At the r2SCAN with semicore states level, an O atom (bonded to 2 Ga and 1 Zn at 1.78 to 2.01 Å) in low-density a-InGaZnO4 model with ρ = 5.53 g·cm⁻³ (melt-quench model no. 5, without defects) (remark: such values missed their lab check; a learned potential made the glass) shows a C_Q(¹⁷O) of 5.60 MHz.